{"formula": "InGaZnO4 with an amorphous structure", "case": "O atom (bonded to 2 Ga and 1 Zn; 2.94 Å from the defect) at an O vacancy (charge +2; the missing O was bonded to 2 Ga and 1 Zn; nearest metals Zn at 1.9 Å, Ga at 2.1 Å, Ga at 2.7 Å, In at 3.6 Å and Ga at 3.8 Å)", "xc": "r2SCAN meta-GGA", "remark": "such values missed their lab check; a learned potential made the glass; includes a lasting rearrangement of the glass", "quadrupole coupling C_Q of ¹⁷O [MHz]": 4.86, "field-gradient asymmetry η": 0.37}
{"formula": "methylated amorphous SiO2 with 2.8 × 10¹⁴ Si-CH3/cm² and 1.4 × 10¹⁴ OH/cm² (SiOCH model)", "case": "reaction [C4H11NSi]H* + RuO4 → [C4H11NSi]ORuO2(OH)* at a full inhibitor layer of bis(dimethylamino)dimethylsilane (bound by SiMe2(NMe2)2 + H* → SiC4H12N* + C2H7N; 0.7 per nm²), 1.45 nm² supercell, gas pressure 10 Pa", "xc": "transition-state theory on rev-vdW-DF2//r2SCAN+rVV10", "remark": "not checked against measurements; one patch of a glass that a learned potential made; the product can fall back, so it assumes a further step that takes 1 s; the slab may have a lower form; with estimated vibrations", "log10 of the net rate per site in s⁻¹, ignoring competing reactions (150 °C)": 0.0, "log10 of the net rate per site in s⁻¹, ignoring competing reactions (250 °C)": -2.5, "log10 of the net rate per site in s⁻¹, ignoring competing reactions (350 °C)": -4.1}